First-principles data

1. hydroxylated α-Al2O3(0001), with 15.3 bridging OH per nm², ordered monolayer of the aminosilane C6H17NSi (O-H* + R-SiMe2(NMe2) → O-SiMe2R* + HNMe2, R = ethyl), 2.56 molecules per nm², 2 per cell: r²SCAN+rVV10 on rev-vdW-DF2 geometries (remark: not checked against measurements) reaction energy per molecule relative to the uncoated surface and gas-phase molecules (negative = favorable) -0.65 eV
2. bare Mo(110), reaction C2H5S* + H2 → EtSH + H* at a full inhibitor layer of ethanethiol (bound by EtSH → C2H5S* + ½ H2; 5.9 per nm²), 1.54 nm² cell, gas at 10 Pa: transition-state theory on rev-vdW-DF2//r²SCAN+rVV10 (remark: r2SCAN+rVV10 missed its lab check on layers' densities and losses; with estimated vibrations) −k_B d ln k_des/d(1/T) of the gaseous product at 250 °C 0.65 eV, base-10 logarithm of the product desorption rate constant in s⁻¹ at 250 °C 11.8
3. freestanding (010)-oriented HfO₂ thin film 6 cation layers thick, cut from the ferroelectric orthorhombic Pca2_1 phase, polar along c, each face carrying 2 NH₃ per 26 Å² surface cell: one-shot HSE06 on r²SCAN+rVV10 orbitals and geometries (remark: not checked against measurements) E_surf (mean of both faces, relative to the crystal and free NH3 at 0 K) 0.8 J m⁻², excess energy over the bulk monoclinic (P21/c) polymorph and free NH₃ molecules at 0 K 289.7 meV per cation, parent bulk phase energy with the monoclinic (P21/c) bulk set to zero 71.9 meV per cation, adsorption energy per NH₃ relative to the bare film (negative if favorable) -0.935 eV
4. CH₃CH₂CH₂ on Pt(111): rev-vdW-DF2 (remark: this method missed its lab check) formation energy relative to CH₄(g) and H₂(g) 1.24 eV
5. dissociation of adsorbed TiCl into adsorbed Ti and Cl atoms on the Si-terminated (021) surface of C49-TiSi₂ (lattice constants a < c < b): harmonic transition-state theory on optB88-vdW//rev-vdW-DF2 (remark: the same calculation in rev-vdW-DF2 missed its lab check on barriers; the surface itself rearranges) 200 °C forward rate constant, log10(k/s⁻¹) -0.8, 300 °C forward rate constant, log10(k/s⁻¹) 1.4, 400 °C forward rate constant, log10(k/s⁻¹) 3.0, log10(k_rev/s⁻¹) at 300 °C, per site at unit coverages 8.7
6. B1 titanium carbide, silicon substituting for carbon (Si_C): RPBE (remark: not checked against measurements) defect relaxation volume 11.5 Å³, slope of the defect formation energy versus biaxial strain in the (001) plane (tensile positive) -258 meV/%, strain derivative of the defect formation energy under uniaxial tension along [100] -103 meV/%
7. the aqueous equilibrium [Ti(C2H3O2)(OH)3(H2O)] + H2O ⇌ [TiO(C2H3O2)(OH)2(H2O)2]⁻ + H⁺, ligand, in any protonation state: acetate: PBE0-D3(BJ)/SMD//B3LYP-D4 with 12 explicit outer waters (remark: the same calculation in ωB97M-V/SMD missed its lab check; the method's mean absolute error on like measurements is 2.2 log units) pKa (25 °C) 7.4
8. reaction Ir(hfac)(CO)2* + O* → Ir(CO)2* + CF3C(O)2CHC(CF3)O* on Ir(111), hfac: hexafluoroacetylacetonate: optB88-vdW//rev-vdW-DF2 (remark: the same calculation in rev-vdW-DF2 missed its lab check; only an estimate, as no saddle converged) reaction barrier referenced to the separately adsorbed reactants 2.11 eV
9. amorphous In-Ga-Zn oxide (In:Ga:Zn = 3:1:2), In atom (bonded to 5 O; to 6 O without the defect; 3.79 Å from the defect) at an O vacancy holding two H (charge +2; as one H on metal and a hydroxyl; the missing O was bonded to 1 In, 1 Ga and 2 Zn; nearest metals Zn at 1.7 Å, Ga at 2.0 Å, Zn at 2.1 Å, In at 3.0 Å and Ga at 3.4 Å): r2SCAN meta-GGA (remark: such values missed their lab check, which had only other elements; a learned potential made the glass; includes a lasting rearrangement of the glass; the sign means little, as η is near 1) ¹¹⁵In quadrupolar coupling constant C_Q 196 MHz, EFG tensor asymmetry 0.99
10. amorphous In-Zn oxide (In:Zn = 1:1), O atom (of a hydroxyl; neighbours Zn at 2.13 Å (which has 4 O), In at 2.19 Å (6 O), In at 2.20 Å (6 O); H at 1.010 Å; 1.01 Å from the defect) at interstitial H (charge +1; as a hydroxyl; nearest metals Zn at 2.4 Å, Zn at 2.6 Å, In at 2.6 Å, In at 2.8 Å and In at 3.0 Å): r2SCAN meta-GGA (remark: not checked against measurements; a learned potential made the glass; without the cell's charged background, about 0.2 eV higher per unit of positive charge; with the core hole its sign may differ) initial-state ΔBE(O 1s) vs. the O mean in the defect-free film 0.73 eV, initial-state oxygen 1s core-electron binding energy minus that of the same atom without the defect 0.81 eV
11. Si(100)-(2×1), with one H on each dimer atom, etch step (*Si)SiI3 + I(g) → *Si• + SiI4(g) (I• breaking the last Si-Si back bond; once the site has reacted with 2 HI), 1.18 nm² cell: HSE06-D3(BJ)//r²SCAN+rVV10 with a ωB97M-V cluster correction (remark: not checked against measurements; its electronic state is in doubt; other bonds change too; without the halogen atom's spin-orbit coupling) ΔE from separated reactants to adsorbed products, prior to desorption -1.15 eV
12. fivefold site of ScF₃(100), reaction Sc* + 3 F* + 2 Al(CH3)3(g) → Sc vacancy + ScF(CH3)2(g) + 2 AlF(CH3)2(g) at a top Sc atom (originally bonded to 5 F), in-plane supercell area: 1.62 nm2: RPBE//r²SCAN+rVV10 (remark: r2SCAN+rVV10 missed its lab check on which materials etch; the vacancy's form may be peculiar to r2SCAN+rVV10) overall reaction energy per removed atom 5.74 eV
13. amorphous InGaZnO4 (cooled at 3 K/ps), O atom (bonded to 1 In and 2 Ga; 2.95 Å from the defect) at an O vacancy (charge +2; the missing O was bonded to 2 In, 1 Ga and 1 Zn; nearest metals In at 2.4 Å, In at 2.5 Å, Zn at 2.5 Å, Ga at 2.9 Å and Ga at 3.4 Å): r2SCAN meta-GGA (remark: not checked against measurements; a learned potential made the glass; without the cell's charged background, about 0.2 eV higher per unit of positive charge; with the core hole its sign may differ) initial-state ΔBE(O 1s) vs. the O mean in the defect-free film 0.33 eV, initial-state oxygen 1s core-electron binding energy minus that of the same atom without the defect -0.13 eV
14. isolated neutral P–Sc atom pair, energetically lowest electronic state obtained: scalar-relativistic r²SCAN ε_HOMO(R = 0.45 Å) -3.19 eV, ε_HOMO(R = 0.5 Å) -3.60 eV, ε_HOMO(R = 0.6 Å) -4.17 eV, ε_HOMO(R = 0.7 Å) -3.83 eV, ε_HOMO(R = 0.8 Å) -4.56 eV, ε_HOMO(R = 0.9 Å) -2.93 eV
15. glassy phosphosilicate network of composition Si₃₂P₄O₇₄ with 0.125 P atoms per Si, reaction Si-O + HCl → Si-Cl + H-O of one molecule with one Si-O bond, a single typical 1.63 Å bond between the attacked Si (bound to 4 O) and the leaving O (bound to 2 Si, bond angle 156°): r²SCAN on r²SCAN+rVV10 geometries (remark: not checked against measurements; the glass is a bond-switching model) energy of the molecular precursor state relative to the gas-phase molecule plus the empty glass -0.20 eV
16. isolated neutral N–In atom pair, lowest potential curve found, separated-atom asymptote set to zero: scalar-relativistic ωB97M-V (remark: not checked against measurements) interaction potential at an internuclear distance of 1 Å 52.36 eV, interaction potential at an internuclear distance of 1.1 Å 32.55 eV, interaction potential at an internuclear distance of 1.2 Å 19.89 eV, interaction potential at an internuclear distance of 1.3 Å 11.77 eV, interaction potential at an internuclear distance of 1.4 Å 6.607 eV, interaction potential at an internuclear distance of 1.5 Å 3.410 eV